We ran r2SCAN meta-GGA on Mn5Rh6Sb (space group Immm) and found that its site moments (Sb) is -0.04 μB.
When La2Ir4CuSi3 (space group P-4m2) is calculated with r2SCAN meta-GGA, the states at Fermi level with spin-orbit coupling is 0.54 per eV per atom and the cohesive energy with spin-orbit coupling is 6.05 eV/atom.
We ran r²SCAN+rVV10 on RbK2BAs2 (space group C2/c) and found that its field gradient Vzz (Rb) is -3.08 ×10²¹ V/m², its field gradient's asymmetry (Rb) is 0.64, its quadrupole coupling size (Rb) is 9.94 MHz, its highest NQR line (Rb) is 5.30 MHz, its field gradient Vzz (K) is 1.38 ×10²¹ V/m² and its field gradient's asymmetry (K) is 0.53.
When Cs2TlNi2F7 (space group I4/mmm) is calculated with r²SCAN+U, the hole mass (in the ab plane) is 1.5 m_e.
When PtGeS4 (space group C2/m) is calculated with r²SCAN+rVV10, the electron mass (along b) is 0.39 m_e, the electron mass (at 14° from c) is 0.65 m_e and the electron mass (at 14° from the normal to the bc plane) is 1.7 m_e.
When C14H14Mn2N2O16P2 (space group P-1) is calculated with r²SCAN+rVV10, the electron mass within layers is 1.5 m_e, the electron density of states mass is 3.2 m_e, the effective density of conduction states at 300 K is 1.4e+20 per cm³, the distance to the next conduction band of its spin is 0.03 eV, the hole density of states mass is 12 m_e and the effective density of valence states at 300 K is 1e+21 per cm³.
We ran r²SCAN+rVV10 on NaCrP2Se6 (space group C2) and found that its electrons per atom (filled shells, Cr 3d) is 4.7, its band centre from the valence band top (filled shells, Cr 3d) is -1.92 eV, its electrons per atom (filled shells, P 3p) is 3.0, its electrons per atom (filled shells, Se 4p) is 4.5 and its band centre from the valence band top (filled shells, Se 4p) is -2.45 eV.
When BaPtZn3 (space group Pm-3m) is calculated with r2SCAN meta-GGA, the volume is 23.4 Å³/atom.
When K6AuH2F3 (space group C2/m) is calculated with r²SCAN shifted to the HSE06 gap, the refractive index at 589 nm (at 36° from c) is 1.71, the refractive index at 589 nm (at 50° from a) is 1.75 and the refractive index at 589 nm (along b) is 1.84.
When C22H28Cl6O9 (space group R3m) is calculated with r²SCAN+rVV10, the theoretical least direct gap is 4.36 eV.
When Fe3AlGe (space group R-3m) is calculated with r2SCAN meta-GGA, the plasma frequency is 1.31 eV, the rms Fermi velocity is 1.78 ×10⁵ m/s, the resistivity times mean free path is 56.1 ×10⁻¹⁶ Ω m², the lowest plasma frequency is 1.31 eV, the highest plasma frequency is 1.32 eV and the resistivity times mean free path along best axis is 54.6 ×10⁻¹⁶ Ω m².
We ran r2SCAN meta-GGA on CdNpMoO6 (space group P42nm) and found that its volume is 13.5 Å³/atom.
We ran r2SCAN meta-GGA on BaNb2O6 (space group C2/m) and found that its electron mass (along b) is 0.60 m_e, its electron mass (at 6° from the normal to the bc plane) is 1.6 m_e and its electron mass (at 6° from c) is 7.7 m_e.
We ran r2SCAN meta-GGA on Sr3Ga3Al2 (space group Cmcm) and found that its volume is 25.7 Å³/atom.
We ran r2SCAN meta-GGA on Ag5Zn (space group R32) and found that its electrons per atom (filled shells, Ag 4d) is 9.9, its band centre from the Fermi level (filled shells, Ag 4d) is -4.89 eV, its electrons per atom (filled shells, Zn 3d) is 10 and its band centre from the Fermi level (filled shells, Zn 3d) is -7.61 eV.
We ran r²SCAN shifted to the HSE06 gap on GeS (space group P212121) and found that its theoretical onset above band gap is 0.16 eV, its onset of direct absorption at 10 per μm is 2.64 eV, its direct absorption at 589 nm is 1.8 per μm and its efficiency of an ideal solar cell 0.5 μm thick by direct absorption is 22.0 %.
We ran r²SCAN+rVV10 on Nb3BrCl7 (space group Cm) and found that its shear modulus is 17.7 GPa, its Young's modulus is 44.6 GPa, its Poisson ratio is 0.26, its density is 4.00 g/cm³, its hydrostatic bulk modulus is 23.7 GPa and its universal anisotropy index is 6.2.
We ran r²SCAN+rVV10 on Cs2CeSe2I2 (space group I4/mmm) and found that its electron effective mass is 45.00 m_e.
We ran r²SCAN+rVV10 on CaHfBi2 (space group R-3m) and found that its permittivity at 633 nm (ε1) is 2.5 and its permittivity at 633 nm (ε2) is 9.1.
We ran r²SCAN shifted to the HSE06 gap on SrCPH6I3 (space group Pm) and found that its refractive index at 589 nm (at 26° from c) is 1.83, its refractive index at 589 nm (along b) is 1.85 and its refractive index at 589 nm (at 22° from a) is 1.86.
When La2Pd6Ge3 (space group P-62m) is calculated with r2SCAN meta-GGA, the mean Bader basin volume (La) is 21.1 Å³, the mean Bader basin volume (Pd) is 19.9 Å³ and the mean Bader basin volume (Ge) is 17.1 Å³.
We ran r2SCAN meta-GGA on AgAl(SO4)2 (space group C2/m) and found that its mean Bader charge (Ag) is 0.81 e, its mean Bader charge (Al) is 2.63 e, its mean Bader charge (S) is 4.13 e and its mean Bader charge (O) is -1.46 e.
When KAgBeF5 (space group C2/c) is calculated with r2SCAN meta-GGA, the largest spin moment within a sphere is 0.50 μB, the mean spin splitting in the top 1 eV of filled states is 0.046 eV, the mean spin splitting in the bottom 1 eV of empty states is 0.021 eV and the best other order less best altermagnet is 0.0 meV per magnetic atom.
We ran r2SCAN meta-GGA on Ba2PdPoO6 (space group Fm-3m) and found that its volume is 14.7 Å³/atom.